First-principles data

[DD-PBE0 on HSE06 geometries] bixbyite In2O3 in Ia-3, point defect Rh_{In}, charge +1, spin 1/2, on the In site with 6 O at a mean 2.18 Å, about Ci symmetry, nucleus: In with 6 O at 2.13 to 2.24 Å, 3.34 Å from the atom with the most spin, mean of 2 alike: indium-115 quadrupole coupling constant eQV_zz/h = 135 MHz, ∫(ρ↑ − ρ↓) dV over the atom's Voronoi cell = -0.001 electrons